Calculated properties

With PBEsol, we obtain for Ta2Cr2C3 (R-3m) a calculated band gap Eg of 0.0 eV.
Calculations on Y₇Al₂₄MoO₄₈ (C2) with HSE06 yield a calculated band gap Eg of 4.1 eV.
Calculations on Na₂Zn₃SnP₄ (Cm) with HSE06 yield a calculated band gap Eg of 1.0 eV.
Calculations on Ho₄Zr₃O₁₂ (P-1) with HSE06 (remark: 4f levels left out) yield a calculated band gap Eg of 5.8 eV.
Calculations on Y₂Ir₂Ge (Immm) with r2SCAN yield a calculated band gap Eg of 0.0 eV.
Calculations on Si₂(CN₂)N₂ (Aea2) with HSE06 yield a calculated band gap Eg of 5.8 eV.
With r2SCAN, we obtain for orthorhombic CaVO₃ a calculated band gap Eg of 0.0 eV.
With DD-r2SCANH, we obtain for K2NiF4-type K₂MgF₄ a calculated band gap Eg of 12.8 eV.
With HSE06, we obtain for CaGe₄O₉ (P321) a calculated band gap Eg of 5.1 eV.
Calculations on Cu₂MoO₄ (P-1) with HSE06 yield a calculated band gap Eg of 1.8 eV.
With r2SCAN, we obtain for ZnBe₃Te₄ (I-42m) a calculated band gap Eg of 2.4 eV.
With r2SCANh, we obtain for AgCu₁₅Si₈Se₁₆S₈ (P1) a calculated band gap Eg of 1.8 eV.